{"compound": "trigonal ordered Hf0.5Ti0.5TaNbC3", "space_group": "P3m1", "system": "m/n superlattice, m = 2, n = 2", "method": "PBE", "calculated band gap Eg [eV]": 0.0}
{"compound": "hexagonal WSTe", "space_group": "P63mc", "method": "GW (G₀W₀@PBE)", "calculated band gap Eg [eV]": 0.8}